DFT results

- gas-phase dissociative electron attachment e⁻ + Sn(iPr)(NMe2) → Sn(iPr) + NMe2⁻: ωB97M-V//ωB97X-D3(BJ) (remark: not checked against measurements) thermochemical onset at 0 K 2.22 eV
- Heusler ScNi2Ga: RPBE + Boltzmann transport (remark: the same calculation in r2SCAN missed its lab check; the phonons aren't converged) phonon-limited electrical resistivity at 295 K 21.2 μΩ cm, phonon-limited electrical resistivity at 373 K 26.9 μΩ cm, phonon-limited electrical resistivity at 673 K 48.6 μΩ cm